formula  space group  system  functional  remark  result
a-GaZnO (Ga:Zn = 2:1)  -  O atom (neighbours Ga at 1.88 Å (which has 4 O), Ga at 1.88 Å (4 O), Ga at 2.03 Å (5 O); 3.34 Å from the defect) at an O vacancy (charge 0; the missing O was bonded to 2 Ga and 2 Zn; nearest metals Zn at 2.1 Å, Ga at 2.2 Å, Ga at 2.2 Å, Zn at 2.3 Å and Ga at 3.5 Å), 1 eV broadening applied, energy calibrant: measured ZnO peak  r2SCAN with a full core hole  not checked against measurements; a learned potential made the glass  oxygen K-edge photoabsorption cross section at peak 1 of 2 1.27 Mb; O K-edge XAS peak cross-section (peak 2 of 2) 0.93 Mb
gaseous TaF4(NCO)  -  name: tetrafluoro(isocyanato)tantalum  binary-encounter-Bethe (BEB) theory on G0W0 levels//ωB97X-D3(BJ)  not checked against measurements  total electron ionization cross section at 200 eV 11.4 Å²; total electron ionization cross section at 500 eV 7.45 Å²; total electron ionization cross section at 1000 eV 4.72 Å²
Mg1 O1  Fm-3m  Cu_Mg center, charge +1, spin 1, about Oh symmetry, nucleus: Mg with 6 O at 2.08 to 2.11 Å, 2.98 Å from the atom with the most spin, mean of 12 alike  r2SCAN on HSE06 geometries  -  spin-up minus spin-down electron count in the atom's Voronoi cell -0.002 electrons
alpha-GaN  -  Al_Ga–Mg_Ga complex, charge 0, spin 1/2, about C1 symmetry, nucleus: N with 3 Ga at 1.90 to 1.91 Å and 1 Mg at 2.04 Å, 3.34 Å from the atom with the most spin  r2SCAN on HSE06 geometries  may not be the lowest state of this charge; not fully relaxed; the cell is far too small for this state; in a test radical the isotropic part was over 25% off the all-electron value  ¹⁴N isotropic hyperfine coupling constant 1.64 MHz; axial part b of the ¹⁴N hyperfine interaction (A∥ = a_iso + 2b) 1.64 MHz
zinc blende BeO  -  at zero stress  PBEsol  -  a lattice parameter 3.798 Å
gas-phase dissociative ionization e⁻ + PH(NEtMe)2 → P(NEtMe)2⁺ + H + 2 e⁻  -  -  PBE0-D3(BJ)//ωB97X-D3(BJ)  not checked against measurements  E_th (thermochemical, 0 K) 8.49 eV
MoCl4* → MoCl3* + Cl* on Si-terminated tetragonal MoSi2(112) with 16.9 preadsorbed Si atoms/nm²  -  surface cell area 1.24 nm²  r2SCAN+rVV10//rev-vdW-DF2  the same calculation in rev-vdW-DF2 missed its lab check on clean surfaces' barriers; the surface itself rearranges; the layer rearranges into a lower form than its reference; the layer has a lower arrangement that the search missed; counts from the reactant's rearranged layer; the barrier may be too low, as DFT didn't follow the whole path  E_TS − E_IS, with the adsorbed reactant as initial state 0.05 eV
Al2 Pt1  Fm-3m  fluorite-type structure, at 2 GPa hydrostatic tension, shear on (001) along [110] with other stresses relaxed, stress and strain relative to the dilated state  r2SCAN  past the first instability in r2SCAN  change in volume when sheared to 14% strain -0.3 %; change in volume when sheared to 17.5% strain -0.5 %; change in volume when sheared to 21% strain -0.9 %; change in volume when sheared to 24.5% strain -1.3 %; change in volume when sheared to 28% strain -1.7 %; change in volume when sheared to 31.5% strain -2.1 %
gaseous RuCl(CO)4  -  name: tetracarbonylchlororuthenium  G0W0@ωB97X-D3(BJ)//ωB97X-D3(BJ)  not checked against measurements  ionisation energy of occupied level 7, counted from the highest, degenerate levels grouped 10.9 eV; ionisation energy of occupied level 8, counted from the highest, degenerate levels grouped 11.3 eV; ionisation energy of occupied level 9, counted from the highest, degenerate levels grouped 11.4 eV; ionisation energy of occupied level 10, counted from the highest, degenerate levels grouped 11.5 eV; ionisation energy of occupied level 11, counted from the highest, degenerate levels grouped 11.6 eV; ionisation energy of occupied level 12, counted from the highest, degenerate levels grouped 15.2 eV
amorphous phase of In-Ga-Zn-O with 2:1:3 cation stoichiometry  -  Zn atom (bonded to 4 O at 1.88 to 2.03 Å), quenched structure 6, no defects  HSE06 on r2SCAN geometries  such values missed their lab check; a learned potential made the glass  ⁶⁷Zn NMR quadrupolar coupling parameter C_Q 22.1 MHz
a-InGaO (In:Ga = 2:1)  -  O atom (bonded to 4 In; 2.71 Å from the defect) at interstitial H (charge -1; as a hydroxyl; nearest metals In at 2.1 Å, In at 2.4 Å, In at 2.4 Å, In at 2.7 Å and In at 2.8 Å)  LAK on r2SCAN geometries  such values missed their lab check; a learned potential made the glass; the structure isn't a minimum in HSE06; it may ionize in a larger cell; metals trap two of the electrons, and in HSE06 such forms are almost never as stable as charge +1  C_Q(¹⁷O) 2.52 MHz
Ga1 In1 O4 Zn1  P2/m  V_In–H_i complex, cation-ordered structure, In site coordinated by 6 O, average distance 2.19 Å, total magnetic moment 1 μB for q = -1 and 0 μB for q = -2  HISS  such barriers missed their lab check, and real ones can be far lower  ΔE_b for electron capture, q = -1 (classical, from potential energy curves along the configuration coordinate) 0.12 eV; E_b (Marcus), electron capture, q = -1 0.14 eV; Marcus activation energy for hole capture by the defect in charge state -2 0.05 eV
Al1 As1  F-43m  Fe_Al at the As core of the 90° Shockley partial dislocation, Burgers vector 1/6⟨112⟩, line along ⟨110⟩, glide plane (111), core structure: glide set, with the double-period reconstruction, one defect per 16.1 Å of line  r2SCAN  -  shortest interatomic distance from Fe in the bulk crystal (charge state -1) 2.45 Å; Lowdin charge of Fe, bulk defect in charge state -1 0.98 e; m_Hirshfeld(Fe) in the bulk, q = -1 3.38 μ_B
a-InGaO (In:Ga = 1:5)  -  O atom (bonded to 1 In and 2 Ga; 3.18 Å from the defect) at interstitial H (charge -1; as H on metal; nearest metals Ga at 1.6 Å, Ga at 2.3 Å, Ga at 2.4 Å, Ga at 2.8 Å and Ga at 3.0 Å)  r2SCAN  such values missed their lab check; a learned potential made the glass; usually not the lowest form at this charge  C_Q(¹⁷O) 4.61 MHz; asymmetry η_Q of the quadrupole coupling tensor 0.06
GaAlAs2 (P-4m2) with a substitutional S concentration of 6.8×10²⁰/cm³ (3.12% of As lattice sites)  -  ordered alloy, neutral dopants in a periodic supercell, undoped r2SCAN lattice parameters, without SOC  HSE06 on r2SCAN geometries  not checked against measurements  height of the zone-center valley above the bottom of the conduction band in the pure host 0.051 eV; conduction valley shift (E_Γ − E_c)_doped − (E_Γ − E_c)_undoped -0.035 eV; conduction valley energy at k = 0.94·M (from Γ) relative to the CBM in the undoped host 0.254 eV; Δ(E_valley − E_CBM) on doping for the conduction valley at fraction 0.94 from Γ toward M 0.046 eV
B atom dissolved interstitially in amorphous Ta75Si25  -  relaxed from the largest voids, site-averaged  r2SCAN  a learned potential made the glass  atoms-in-molecules (AIM) charge on B at the saddle of the easiest diffusion jump -1.31 e; volume of the Bader basin of B at the easiest hop's saddle 11.6 Å³; B magnetic moment at the saddle point of the easiest hop 0 μ_B; distance from B to its nearest atom at the easiest hop's saddle 2.14 Å